## SnGeC14 (space group P-4m2), under biaxial strain of -1% in the (001) plane
PBE results
strain normal to the (001) plane: 0.483 %

## Ni-Ga-Al compound Ni6GaAl (space group P4/mmm), under biaxial strain of -1.5% in the (001) plane
PBEsol results
strain normal to the (001) plane: 1.902 %